Pt3S2Se4, sheet / DFT (PBEsol) / formation energy: -0.37 eV/atom
SnPtS₂Se₂ (Pm) / PET-OMat-S+D3(BJ) (machine-learned potential) / formation energy: -0.45 eV/atom